Simulation summary

formula; system; functional; remark; result
O₂ on Rh(211) in the presence of preadsorbed Cp (1.7 × 10¹⁴ cm⁻²); 1.78 nm² surface supercell; rev-vdW-DF2; "this method missed its lab check on clean surfaces; it may split as it lands; the search may have missed a lower arrangement of the layer"; adsorption energy (negative values indicate binding) -2.38 eV
PH₃/GaP(110), clean surface; adsorbed as the whole molecule, 0.80 per square nanometre; RPBE-D3//r2SCAN+rVV10; the same calculation in r2SCAN+rVV10 missed its lab check; E_ads (negative for stable adsorption) -0.69 eV
AlCl3 adsorbed on Al-terminated RuAl(100) precovered with 1.9 tmm per nm²; 1.07 nm² cell, tmm: trimethylenemethane; r2SCAN+rVV10//rev-vdW-DF2; the same calculation in rev-vdW-DF2 missed its lab check on clean surfaces; "adsorption energy (negative values indicate binding) -2.72 eV; change in E_ads with respect to the pristine surface (positive = less strongly bound) -0.06 eV"
single F atom on IrAl(110) (Al/Ir termination) with 15.6 preadsorbed Al per nm²; 1.02 nm² surface supercell; rev-vdW-DF2; "this method missed its lab check on clean surfaces; the surface itself rearranges"; "adsorption energy (negative values indicate binding) -5.53 eV; change in E_ads with respect to the pristine surface (positive = less strongly bound) -1.01 eV"
SiH3(NMe2) adsorbed on α-cristobalite SiO2(101) with 4.9 OCH3 per nm²; adsorbed as the whole molecule, 0.61 per square nanometre; r2SCAN+rVV10 in VASP; "not checked against measurements; at best metastable, as a reacted form is lower in r2SCAN+rVV10"; E_ads (negative for stable adsorption) -0.44 eV
MoCl4 adsorbed on Si-terminated tetragonal MoSi2(112) precovered with 7.3 H per nm²; 1.24 nm² cell; RPBE//rev-vdW-DF2; the same calculation in rev-vdW-DF2 missed its lab check on clean surfaces; adsorption energy (negative values indicate binding) -0.37 eV
adsorbed SiH₄ on Si-terminated Mo₃Si(110) carrying 17.7 pre-adsorbed F per nm²; 1.35 nm² surface supercell; rev-vdW-DF2; "this method missed its lab check on clean surfaces; the surface itself rearranges; it may split as it lands"; adsorption energy (negative values indicate binding) -0.19 eV
AlH(CH3)2 adsorbed on Al/Sc-terminated Al3Sc(111) precovered with 3.0 (Cp) per nm²; 2.03 nm² cell; r2SCAN+rVV10//rev-vdW-DF2; "the same calculation in rev-vdW-DF2 missed its lab check on clean surfaces; the surface itself rearranges; may include a further rebuilding of the surface"; adsorption energy (negative values indicate binding) -1.38 eV
SiH3(NMe2) adsorbed on fluorinated rutile SnO2(110), with 4.7 terminal F and 4.7 bridging F per nm²; coverage 0.78 per nm², intact; r2SCAN+rVV10; "not checked against measurements; the gap nearly closes, so it's sensitive to the cell and method; depends on the slab's thickness; at best metastable, as a reacted form is lower in r2SCAN+rVV10"; E_ads (negative for stable adsorption) -0.97 eV
trimethylsilyldimethylamine adsorbed on unpassivated copper (110); adsorbed as the whole molecule, 0.93 per square nanometre; r2SCAN+rVV10; this method missed its lab check; E_ads (negative for stable adsorption) -1.30 eV
Al(MeCp)(CH3)2 adsorbed on Al-terminated D023-ZrAl3(110); -; optB88-vdW//rev-vdW-DF2; "the same calculation in rev-vdW-DF2 missed its lab check; some starts fell apart, so it may be short-lived"; "adsorption energy (negative values indicate binding) -1.55 eV; formation energy referenced to solid Al and gas-phase CH₄ and H₂ 5.87 eV"
octafluorocyclobutane adsorbed on aminated monoclinic HfO2(001), with 3.8 bridging NH2 and 3.8 bridging OH per nm²; adsorbed as the whole molecule, 0.95 per square nanometre; HSE06-D3//r2SCAN+rVV10; "not checked against measurements; the surface is metastable, as it has a lower form"; E_ads (negative for stable adsorption) -0.39 eV
SiH2Cl2 adsorbed on GaN(10-10), with one F on each top Ga and one H on each top N; coverage 1.01 per nm², intact; rev-vdW-DF2//r2SCAN+rVV10; "not checked against measurements; at best metastable, as a reacted form is lower in r2SCAN+rVV10"; E_ads (negative for stable adsorption) -0.44 eV
BH3 adsorbed on Ir(211) precovered with 12.8 F per nm²; 1.09 nm² cell; RPBE//rev-vdW-DF2; "the same calculation in rev-vdW-DF2 missed its lab check on clean surfaces; the layer rearranges into a higher form than its reference, and a lower one may exist"; adsorption energy (negative values indicate binding) -1.16 eV
HBr on the fluorinated (111) surface of bixbyite In₂O₃ carrying 10.1 F atoms per nm²; adsorbed as the whole molecule, 0.56 per square nanometre; ωB97M-V//r2SCAN+rVV10; "not checked against measurements; one of several forms of this termination; at best metastable, as a reacted form is lower in r2SCAN+rVV10"; E_ads (negative for stable adsorption) -0.57 eV
Ru(acac)2(CO)2 adsorbed on Ru(10-15) precovered with 5.9 CO per nm²; 1.69 nm² cell, acac: acetylacetonate; RPBE//rev-vdW-DF2; the same calculation in rev-vdW-DF2 missed its lab check on clean surfaces; adsorption energy (negative values indicate binding) 2.07 eV